{"formula": "reaction Co(tmeda)Cl* → CoCl* + tmeda* on Co/Si-terminated CoSi(100)", "case": "tmeda: tetramethylethylenediamine", "xc": "rev-vdW-DF2", "remark": "the barrier may be far too high, as the path may not begin at the reactant's lowest pose; DFT didn't follow the whole path", "Co–N distance in the transition state, breaking bond [Å]": 3.05, "imaginary frequency of the transition state (magnitude, rigid slab) [cm⁻¹]": 18, "total net Bader charge of the adsorbed species in the TS geometry [e]": -0.57, "zero-point vibrational energy correction to the forward reaction barrier [eV]": -0.07}